DFT results

PET-OMat-S (machine-learned potential) gives YNiIn intermetallic (No. 12) a lowest optical phonon frequency at Γ (imaginary shown as negative) of 72.77 cm-1.
r²SCAN predicts that As2MoP2W (No. 8) (biaxially strained by +0.75% in the (010) plane) has a cell length a of 11.59 Å, a b-axis lattice constant of 3.200 Å, a unit-cell edge length c of 5.184 Å, a mass per unit volume of 8.493 g/cm³, an average nearest-neighbor distance of 2.363 Å and a shortest As–neighbor distance in the first coordination shell of 2.301 Å.
PBEsol gives silver samarium selenide (AgSmSe2) (No. 166) (using the NaSmSe2 cell parameters) an average nearest-neighbor distance of 2.959 Å and an average distance from the Ag site to its 6 nearest neighbors of 2.953 Å.
PBEsol gives WPtCu intermetallic (No. 107) a density of states within about 0.2 eV of the Fermi energy of 0.476 states/eV per atom and a mean Fermi speed of 4.583 10⁵ m/s.